Calculated properties

We ran HSE06 hybrid DFT on Si_Ga-H complex near the a-HfO2/a-InGa3Zn2O8 interface (distance from interface 1 into the amorphous InGa3Zn2O8: 3.0 Å) (remark: one site in one model; shallow levels aren't counted) and found that its stable charge across the gap of amorphous InGa3Zn2O8 is 2 e.